Simulation summary

O2 adsorbed on the Rh (100) facet; rev-vdW-DF2 (remark: this method missed its lab check on binding energies); Gibbs free energy change on adsorption (harmonic) at 200 °C and 10 Pa: -0.73 eV; Gibbs free energy change on adsorption (harmonic) at 300 °C and 10 Pa: -0.49 eV; Gibbs free energy change on adsorption (harmonic) at 400 °C and 10 Pa: -0.25 eV
Al(N(CH3)2)2(acac) adsorbed on Al/Cu-terminated η2-CuAl(001) (axes b < c < a), acac: acetylacetonate; rev-vdW-DF2 (remark: this method missed its lab check on binding energies); Gibbs free energy change on adsorption (harmonic) at 200 °C and 10 Pa: -1.42 eV; Gibbs free energy change on adsorption (harmonic) at 300 °C and 10 Pa: -1.06 eV; Gibbs free energy change on adsorption (harmonic) at 400 °C and 10 Pa: -0.70 eV